We ran r²SCAN on a neutral C vacancy in V4AuAlC2 in P-6m2 (32-atom cell) and found that its average outward movement of the atoms coordinating the defect site is -0.027 angstrom and its maximum displacement of a host atom from its unrelaxed position is 0.064 angstrom.